Computed values

[HSE06 with spin-orbit coupling where it matters, at 300 K] barium trisulfide (BaS3) (P-421m): density-of-states mass of the holes in HSE06 = 1.54 mₑ
[r²SCAN] CuGeSiP3 (Cm): shear modulus = 61 GPa, Young's modulus = 150 GPa
[r²SCAN] Mn5Co6Ge (Immm): energy of formation = -0.17 eV/atom
[r²SCAN] Sc2SbP (R-3m), (10-14) surface: surface energy = 0.66 J/m2